Simulation summary

Formula & Case & Functional & Remark & Shift of the onset of the O K-edge absorption (relative to the same atom without the defect) [eV] & Shift of the centroid of the O K-edge absorption (relative to the same atom without the defect) [eV] \\
\hline
amorphous In-Ga-Zn oxide (In:Ga:Zn = 2:1:2) & O atom (neighbours Ga at 1.85 Å (which has 4 O), Ga at 1.87 Å (4 O), Zn at 2.09 Å (3 O); 3.16 Å from the defect) at an O vacancy (charge 0; the missing O was bonded to 1 In, 1 Ga and 2 Zn; nearest metals Zn at 1.6 Å, Ga at 1.8 Å, Zn at 1.8 Å, In at 2.9 Å and Zn at 3.4 Å) & LAK with a full core hole on r2SCAN geometries & such values missed their lab check; a learned potential made the glass & -0.36 & 0.00 \\
amorphous InGaZnO_x (In/Ga/Zn molar ratio 1/1/2) & O atom (neighbours Zn at 1.88 Å (which has 3 O), Zn at 2.09 Å (4 O), In at 2.13 Å (5 O), In at 2.26 Å (6 O); 2.23 Å from the defect) at an O vacancy (charge +2; the missing O was bonded to 1 Ga and 2 Zn; nearest metals Zn at 1.9 Å, Zn at 2.1 Å, Ga at 2.6 Å, Ga at 3.1 Å and Zn at 3.2 Å) & r2SCAN with a full core hole & such values missed their lab check; a learned potential made the glass & 0.30 & -0.02 \\